At the r²SCAN level, V_O close to the interface in SiO2/Si(001) model 3 (2.0 Å into the amorphous SiO2 from interface 1, total charge +1, reaction: among the atoms of Si-H-Si, a step that breaks Si-H and forms Si-Si and O-H) (remark: one path at one site in one model; a more direct path may be much lower; the products have a lower arrangement; only H's modes are counted; not checked against measurements) shows a ZPE correction to the forward barrier (H) of -0.072 eV, a zero-point vibrational energy (ZPVE) correction to the forward barrier height, deuterium case of -0.051 eV, a zero-point vibrational energy correction to the reverse activation barrier, ordinary hydrogen (¹H) of -0.169 eV, a ZPE correction to the reverse activation energy (D) of -0.119 eV, a ΔE_ZPE (reaction, H) of 0.097 eV and a zero-point vibrational energy (ZPVE) correction to the energy of reaction, deuterium case of 0.068 eV.